First-principles data

An O atom (bonded to 1 Ga and 2 Zn; 2.95 Å from the defect) at an O vacancy holding one H (charge +1; as H on metal; the missing O was bonded to 1 Ga and 2 Zn; nearest metals Zn at 1.7 Å, Zn at 1.8 Å, Ga at 2.9 Å, Zn at 3.0 Å and Zn at 3.5 Å) in amorphous Ga-Zn-O with Ga:Zn = 1:5 was studied in LAK on r²SCAN geometries (remark: such values missed their lab check; a learned potential made the glass), where its ¹⁷O quadrupolar coupling constant C_Q equals 4.16 MHz.

An O atom (bonded to 1 In, 1 Ga and 2 Zn at 1.84 to 2.39 Å) in amorphous In-Ga-Zn oxide (In:Ga:Zn = 2:1:2) (defect-free, quenched sample 6) was studied in HSE06 on r²SCAN geometries (remark: such values missed their lab check; a learned potential made the glass), where its ¹⁷O quadrupolar coupling constant C_Q equals 4.34 MHz.

An O atom (bonded to 2 Ga and 1 Zn; to 3 Ga and 1 Zn without the defect; 2.89 Å from the defect) at interstitial H (charge +1; as a hydroxyl; nearest metals Zn at 2.2 Å, Zn at 2.4 Å, In at 2.6 Å, Zn at 2.6 Å and Ga at 2.9 Å) in amorphous mixed oxide of indium, gallium and zinc in the atomic proportions 1:3:2 was studied in LAK on r²SCAN geometries (remark: such values missed their lab check; a learned potential made the glass; the sign means little, as η is near 1), where its ¹⁷O quadrupolar coupling constant C_Q equals -2.87 MHz.

Within r2SCAN meta-GGA, an O atom (bonded to 2 In and 2 Zn; 3.28 Å from the defect) at an O vacancy holding one H (charge -1; as H on metal; the missing O was bonded to 2 In and 2 Zn; nearest metals In at 1.9 Å, Zn at 2.1 Å, Zn at 2.1 Å, In at 2.2 Å and Zn at 3.5 Å) in amorphous In-Zn oxide (In:Zn = 1:2) (remark: such values missed their lab check; a learned potential made the glass; it may ionize in a larger cell; metals trap two of the electrons, and in HSE06 such forms are almost never as stable as charge +1; the sign means little, as η is near 1) is found to have a ¹⁷O quadrupolar coupling constant C_Q of 2.35 MHz and a quadrupolar asymmetry parameter η$_{Q}$ of 0.93.

An O atom (bonded to 1 In and 2 Ga; 3.12 Å from the defect) at an O vacancy (charge 0; the missing O was bonded to 2 Ga; nearest metals Ga at 1.7 Å, Ga at 1.7 Å, Zn at 2.7 Å, Ga at 2.9 Å and Zn at 3.1 Å) in amorphous mixed oxide of indium, gallium and zinc in the atomic proportions 1:4:1 was studied in r2SCAN meta-GGA (remark: such values missed their lab check; a learned potential made the glass), where its ¹⁷O quadrupolar coupling constant C_Q equals 5.44 MHz and its quadrupolar asymmetry parameter η$_{Q}$ equals 0.65.

Within HSE06 on r²SCAN geometries, an O atom (of a hydroxyl; neighbours Ga at 1.92 Å (which has 5 O), Zn at 2.00 Å (4 O), In at 2.35 Å (6 O); H at 1.008 Å; 1.01 Å from the defect) at interstitial H (charge +1; as a hydroxyl; nearest metals Zn at 2.4 Å, Ga at 2.4 Å, Zn at 2.6 Å, In at 2.7 Å and Ga at 2.8 Å) in amorphous mixed oxide of indium, gallium and zinc in the atomic proportions 1:1:4 (remark: such values missed their lab check; a learned potential made the glass; includes a lasting rearrangement of the glass; the sign means little, as η is near 1) is found to have a ¹⁷O quadrupolar coupling constant C_Q of 4.03 MHz and a quadrupolar asymmetry parameter η$_{Q}$ of 0.98.

Within r2SCAN meta-GGA, an O atom (bonded to 2 In and 2 Zn; 2.85 Å from the defect) at an O vacancy with one H 4.6 Å away (charge -1; as H on metal; the missing O was bonded to 3 In and 1 Zn; the metals nearest to the vacant site are In at 1.7 Å, In at 2.3 Å, In at 2.5 Å, In at 2.5 Å and Zn at 3.5 Å) in amorphous In-Zn-O with In:Zn = 1:1 (remark: such values missed their lab check; a learned potential made the glass; it may ionize in a larger cell; metals trap two of the electrons, and in HSE06 such forms are almost never as stable as charge +1) is found to have a ¹⁷O quadrupolar coupling constant C_Q of -1.43 MHz and a quadrupolar asymmetry parameter η$_{Q}$ of 0.85.

An O atom (bonded to 1 In and 2 Zn; 3.32 Å from the defect) at an O vacancy (charge +2; the missing O was bonded to 4 Zn; nearest metals Zn at 2.3 Å, Zn at 2.4 Å, Zn at 2.4 Å, Zn at 3.3 Å and Zn at 3.4 Å) in amorphous InGaZnO4 was studied in r2SCAN meta-GGA (remark: such values missed their lab check; a learned potential made the glass; the sign means little, as η is near 1), where its ¹⁷O quadrupolar coupling constant C_Q equals 4.20 MHz and its quadrupolar asymmetry parameter η$_{Q}$ equals 0.91.

Within r2SCAN meta-GGA, an O atom (bonded to 1 In, 1 Ga and 1 Zn at 1.83 to 2.08 Å) in amorphous In-Ga-Zn oxide (In:Ga:Zn = 2:1:3) (defect-free, quenched sample 3) (remark: such values missed their lab check; a learned potential made the glass) is found to have a ¹⁷O quadrupolar coupling constant C_Q of 3.37 MHz and a quadrupolar asymmetry parameter η$_{Q}$ of 0.47.

Within HSE06 on r²SCAN geometries, an O atom (bonded to 1 Ga and 3 Zn at 1.78 to 2.10 Å) in amorphous Ga-Zn-O with Ga:Zn = 1:1 (defect-free, quenched sample 6) (remark: such values missed their lab check; a learned potential made the glass) is found to have a ¹⁷O quadrupolar coupling constant C_Q of -2.55 MHz.

An O atom (bonded to 1 In and 2 Ga; 3.55 Å from the defect) at interstitial H (charge -1; as H on metal; nearest metals Ga at 1.5 Å, Ga at 2.5 Å, Ga at 3.0 Å, Ga at 3.1 Å and Ga at 3.3 Å) in amorphous In-Ga-O with In:Ga = 1:2 was studied in HSE06 on r²SCAN geometries (remark: such values missed their lab check; a learned potential made the glass; usually not the lowest form at this charge), where its ¹⁷O quadrupolar coupling constant C_Q equals 5.91 MHz.

An O atom (bonded to 4 Ga; 2.93 Å from the defect) at an O vacancy holding two H (charge +2; as one H on metal and a hydroxyl; the missing O was bonded to 3 Ga; nearest metals Ga at 1.9 Å, Ga at 2.0 Å, Ga at 2.1 Å, Zn at 3.0 Å and Ga at 3.1 Å) in amorphous Ga-Zn oxide (Ga:Zn = 5:1) was studied in r2SCAN meta-GGA (remark: such values missed their lab check; a learned potential made the glass), where its ¹⁷O quadrupolar coupling constant C_Q equals 3.10 MHz and its quadrupolar asymmetry parameter η$_{Q}$ equals 0.73.

Within r2SCAN meta-GGA, an O atom (bonded to 1 In and 2 Ga; 3.47 Å from the defect) at interstitial H (charge -1; as a hydroxyl; nearest metals Ga at 2.5 Å, In at 2.7 Å, In at 2.9 Å, In at 2.9 Å and In at 3.0 Å) in amorphous mixed oxide of indium, gallium and zinc in the atomic proportions 3:2:1 (remark: such values missed their lab check; a learned potential made the glass; it may ionize in a larger cell; metals trap two of the electrons, and in HSE06 such forms are almost never as stable as charge +1; includes a lasting rearrangement of the glass) is found to have a ¹⁷O quadrupolar coupling constant C_Q of -4.33 MHz and a quadrupolar asymmetry parameter η$_{Q}$ of 0.83.

Within HSE06 on r²SCAN geometries, an O atom (bonded to 1 Ga and 2 Zn at 1.79 to 1.97 Å) in amorphous Ga-Zn-O with Ga:Zn = 1:2 (defect-free, quenched sample 5) (remark: such values missed their lab check; a learned potential made the glass) is found to have a ¹⁷O quadrupolar coupling constant C_Q of 5.73 MHz.

Within HSE06 on r²SCAN geometries, an O atom (bonded to 2 Ga and 1 Zn; 2.01 Å from the defect) at interstitial H (charge +1; as a hydroxyl; nearest metals Zn at 2.3 Å, Ga at 2.6 Å, In at 2.6 Å, In at 2.7 Å and Ga at 2.9 Å) in amorphous mixed oxide of indium, gallium and zinc in the atomic proportions 2:3:1 (remark: such values missed their lab check; a learned potential made the glass) is found to have a ¹⁷O quadrupolar coupling constant C_Q of -4.84 MHz.

Within r2SCAN meta-GGA, an O atom (bonded to 3 In and 1 Zn; to 3 In without the defect; 2.37 Å from the defect) at an O vacancy holding one H (charge +1; as H on metal; the missing O was bonded to 2 In and 1 Zn; nearest metals Zn at 1.8 Å, In at 2.1 Å, In at 2.6 Å, In at 3.7 Å and Zn at 3.8 Å) in amorphous In-Zn-O with In:Zn = 2:1 (remark: such values missed their lab check; a learned potential made the glass; includes a lasting rearrangement of the glass; the sign means little, as η is near 1) is found to have a ¹⁷O quadrupolar coupling constant C_Q of -4.00 MHz and a quadrupolar asymmetry parameter η$_{Q}$ of 0.93.

Within HSE06 on r²SCAN geometries, an O atom (bonded to 4 In; 2.98 Å from the defect) at an O vacancy holding two H (charge +2; as one H on metal and a hydroxyl; the missing O was bonded to 3 In; nearest metals In at 2.0 Å, In at 2.3 Å, In at 2.7 Å, Zn at 2.8 Å and In at 3.5 Å) in amorphous In-Zn oxide (In:Zn = 5:1) (remark: such values missed their lab check; a learned potential made the glass) is found to have a ¹⁷O quadrupolar coupling constant C_Q of 2.04 MHz.

Within LAK on r²SCAN geometries, an O atom (bonded to 3 Ga; 3.66 Å from the defect) at interstitial H (charge -1; as a hydroxyl; nearest metals Ga at 2.6 Å, In at 2.7 Å, Ga at 2.8 Å, Ga at 3.1 Å and Ga at 3.2 Å) in amorphous In-Ga oxide (In:Ga = 1:5) (remark: such values missed their lab check; a learned potential made the glass; metals trap two of the electrons, and in HSE06 such forms are almost never as stable as charge +1; includes a lasting rearrangement of the glass) is found to have a ¹⁷O quadrupolar coupling constant C_Q of 5.21 MHz.

An O atom (bonded to 2 In, 1 Ga and 1 Zn; 2.99 Å from the defect) at an O vacancy with one H 2.5 Å away (charge -1; as H on metal; the missing O was bonded to 3 In and 1 Ga; the metals nearest to the vacant site are Ga at 1.6 Å, In at 2.1 Å, In at 2.2 Å, In at 2.4 Å and In at 3.6 Å) in amorphous mixed oxide of indium, gallium and zinc in the atomic proportions 10:1:1 was studied in r2SCAN meta-GGA (remark: such values missed their lab check; a learned potential made the glass; the structure isn't a minimum in HSE06; metals trap two of the electrons, and in HSE06 such forms are almost never as stable as charge +1), where its ¹⁷O quadrupolar coupling constant C_Q equals -2.40 MHz and its quadrupolar asymmetry parameter η$_{Q}$ equals 0.38.

Within HSE06 on r²SCAN geometries, an O atom (bonded to 3 Ga; 2.51 Å from the defect) at an O vacancy with one H 3.3 Å away (charge -1; as H on metal; the missing O was bonded to 2 Ga and 1 Zn; the metals nearest to the vacant site are In at 1.5 Å, Ga at 1.8 Å, Zn at 2.1 Å, In at 3.2 Å and Ga at 3.3 Å) in amorphous mixed oxide of indium, gallium and zinc in the atomic proportions 1:2:1 (remark: such values missed their lab check; a learned potential made the glass; metals trap two of the electrons, and in HSE06 such forms are almost never as stable as charge +1) is found to have a ¹⁷O quadrupolar coupling constant C_Q of 5.94 MHz.

An O atom (bonded to 2 Ga and 1 Zn at 1.85 to 2.00 Å) (the lower in coupling of 2 such) in amorphous Ga-Zn-O with Ga:Zn = 2:1 (defect-free, quenched sample 8) was studied in HSE06 on r²SCAN geometries (remark: such values missed their lab check; a learned potential made the glass; the sign means little, as η is near 1), where its ¹⁷O quadrupolar coupling constant C_Q equals 5.22 MHz.

An O atom (bonded to 1 In and 2 Ga; 3.98 Å from the defect) at an O vacancy holding two H (charge 0; as two H on metals; the missing O was bonded to 3 In and 1 Ga; nearest metals In at 2.1 Å, Ga at 2.2 Å, In at 2.3 Å, In at 2.4 Å and In at 3.3 Å) in amorphous In-Ga-O with In:Ga = 3:1 was studied in LAK on r²SCAN geometries (remark: such values missed their lab check; a learned potential made the glass), where its ¹⁷O quadrupolar coupling constant C_Q equals 4.23 MHz.

Within r2SCAN meta-GGA, an O atom (bonded to 3 In and 1 Zn; 3.00 Å from the defect) at interstitial H (charge -1; as a hydroxyl; nearest metals Zn at 2.4 Å, Zn at 2.5 Å, Ga at 2.9 Å, Ga at 3.2 Å and In at 3.3 Å) in amorphous mixed oxide of indium, gallium and zinc in the atomic proportions 3:1:2 (remark: such values missed their lab check; a learned potential made the glass; it may ionize in a larger cell; metals trap two of the electrons, and in HSE06 such forms are almost never as stable as charge +1; includes a lasting rearrangement of the glass) is found to have a ¹⁷O quadrupolar coupling constant C_Q of -2.61 MHz and a quadrupolar asymmetry parameter η$_{Q}$ of 0.48.

Within HSE06 on r²SCAN geometries, an O atom (bonded to 3 In; 3.85 Å from the defect) at interstitial H (charge +1; as a hydroxyl; nearest metals Zn at 2.4 Å, Zn at 2.5 Å, In at 2.6 Å, Ga at 2.6 Å and Ga at 2.8 Å) in amorphous mixed oxide of indium, gallium and zinc in the atomic proportions 4:1:1 (remark: such values missed their lab check; a learned potential made the glass) is found to have a ¹⁷O quadrupolar coupling constant C_Q of 5.33 MHz.

An O atom (bonded to 1 In and 2 Zn; 1.99 Å from the defect) at interstitial H (charge -1; as a hydroxyl; nearest metals Zn at 2.4 Å, Zn at 2.9 Å, In at 2.9 Å, Zn at 2.9 Å and In at 3.0 Å) in amorphous In-Zn-O with In:Zn = 1:3 was studied in HSE06 on r²SCAN geometries (remark: such values missed their lab check; a learned potential made the glass; it may ionize in a larger cell; metals trap two of the electrons, and in HSE06 such forms are almost never as stable as charge +1; includes a lasting rearrangement of the glass), where its ¹⁷O quadrupolar coupling constant C_Q equals 4.13 MHz.

An O atom (bonded to 4 In; 2.90 Å from the defect) at an O vacancy (charge +2; the missing O was bonded to 3 In; nearest metals In at 2.3 Å, In at 2.3 Å, In at 2.6 Å, In at 3.0 Å and In at 3.5 Å) in amorphous In$_{2}$O$_{3}$ was studied in HSE06 on r²SCAN geometries (remark: such values missed their lab check; a learned potential made the glass; includes a lasting rearrangement of the glass), where its ¹⁷O quadrupolar coupling constant C_Q equals -2.93 MHz.

Within r2SCAN meta-GGA, an O atom (bonded to 1 In and 2 Ga at 1.83 to 2.10 Å) in amorphous In-Ga-O with In:Ga = 1:1 (defect-free, quenched sample 7) (remark: such values missed their lab check; a learned potential made the glass) is found to have a ¹⁷O quadrupolar coupling constant C_Q of 5.11 MHz and a quadrupolar asymmetry parameter η$_{Q}$ of 0.38.

Within r2SCAN meta-GGA, an O atom (bonded to 1 In and 2 Ga; 2.83 Å from the defect) at an O vacancy (charge +2; the missing O was bonded to 2 In and 1 Ga; nearest metals Ga at 1.8 Å, In at 2.0 Å, In at 2.5 Å, In at 3.4 Å and Zn at 3.5 Å) in amorphous mixed oxide of indium, gallium and zinc in the atomic proportions 3:1:1 (remark: such values missed their lab check; a learned potential made the glass; includes a lasting rearrangement of the glass; the sign means little, as η is near 1) is found to have a ¹⁷O quadrupolar coupling constant C_Q of -2.75 MHz and a quadrupolar asymmetry parameter η$_{Q}$ of 0.95.

Within LAK on r²SCAN geometries, an O atom (bonded to 2 In and 1 Zn; to 3 In and 1 Zn without the defect; 2.76 Å from the defect) at an O vacancy with one H 3.2 Å away (charge -1; as H on metal; the missing O was bonded to 1 In, 1 Ga and 1 Zn; the metals nearest to the vacant site are In at 1.7 Å, In at 2.0 Å, In at 2.3 Å, Zn at 2.3 Å and Zn at 3.7 Å) in amorphous mixed oxide of indium, gallium and zinc in the atomic proportions 5:1:6 (remark: such values missed their lab check; a learned potential made the glass; the structure isn't a minimum in HSE06; metals trap two of the electrons, and in HSE06 such forms are almost never as stable as charge +1) is found to have a ¹⁷O quadrupolar coupling constant C_Q of 4.16 MHz.

An O atom (bonded to 2 In and 2 Zn; 2.43 Å from the defect) at an O vacancy holding one H (charge -1; as H on metal; the missing O was bonded to 3 In and 1 Zn; nearest metals In at 2.0 Å, In at 2.0 Å, Zn at 2.3 Å, In at 2.7 Å and Zn at 3.2 Å) in amorphous mixed oxide of indium, gallium and zinc in the atomic proportions 4:2:3 was studied in LAK on r²SCAN geometries (remark: such values missed their lab check; a learned potential made the glass; it may ionize in a larger cell; metals trap two of the electrons, and in HSE06 such forms are almost never as stable as charge +1), where its ¹⁷O quadrupolar coupling constant C_Q equals 3.41 MHz.

Within LAK on r²SCAN geometries, an O atom (bonded to 2 In and 1 Ga; 3.75 Å from the defect) at interstitial H (charge +1; as a hydroxyl; nearest metals Ga at 2.4 Å, In at 2.6 Å, Ga at 2.7 Å, In at 2.7 Å and Ga at 2.8 Å) in amorphous In-Ga oxide (In:Ga = 2:1) (remark: such values missed their lab check; a learned potential made the glass) is found to have a ¹⁷O quadrupolar coupling constant C_Q of 4.38 MHz.

An O atom (bonded to 3 In and 1 Zn; 3.17 Å from the defect) at an O vacancy (charge 0; the missing O was bonded to 2 In, 1 Ga and 1 Zn; nearest metals Ga at 1.6 Å, In at 1.9 Å, Zn at 2.3 Å, In at 2.7 Å and Ga at 3.0 Å) in amorphous mixed oxide of indium, gallium and zinc in the atomic proportions 1:1:2 was studied in LAK on r²SCAN geometries (remark: such values missed their lab check; a learned potential made the glass; includes a lasting rearrangement of the glass), where its ¹⁷O quadrupolar coupling constant C_Q equals 2.81 MHz.